First-principles data

cubic ordered Cs0.5Rb0.5VAs2 [F-43m] by HSE12s → average volume per atom 35.3 A^3/atom
monoclinic AgAuS [P21/m] by HSE06 → average volume per atom 24.6 A^3/atom
Ag2AsPN4 [I-4] by HSE06 → average volume per atom 11.8 A^3/atom
orthorhombic MgGa2SiN4 [Pmm2] by PBEsol → average volume per atom 11.1 A^3/atom